DFT results

We ran MEAM (force field) on titanium (#191) and found that its total energy relative to the hexagonal close-packed (A3) phase is 60.98 meV atom⁻¹.